crystal & method & remark & log10 of the desorption rate constant in s⁻¹ at 200 °C & log10 of the desorption rate constant in s⁻¹ at 300 °C & log10 of the desorption rate constant in s⁻¹ at 400 °C \\
\hline
SiH$_3$Cl adsorbed on Ru/Si-terminated CsCl-type RuSi(110) & detailed balance with unit sticking on optB88-vdW//rev-vdW-DF2 & the same calculation in rev-vdW-DF2 missed its lab check on binding energies; some starts fell apart, so it may be short-lived & 0.9 & 3.6 & 5.4 \\